Within r2SCAN with independent particles and G0W0's gap, at long wavelengths, rock-salt barium oxide (space group Fm-3m) (gap: G0W0, wavelength: 589, thickness: 500) is found to have a static refractive index in the independent-particle approximation of 1.88 and an IPA birefringence Δn(0) in the static limit of 0.000. When it is measured, the refractive index is 1.98 (rock-salt, at 589 nm). LaRbTe$_{4}$ (space group P4/nbm) (gap: HSE06, wavelength: 589, thickness: 500) was studied in r2SCAN+rVV10 with independent particles and HSE06's gap, at long wavelengths, where its static refractive index in the independent-particle approximation equals 2.88 and its IPA birefringence Δn(0) in the static limit equals 0.754.